At the r²SCAN level, defect chalcopyrite CdIn2Se4 (I-4) shows an electronic permittivity of 6.71.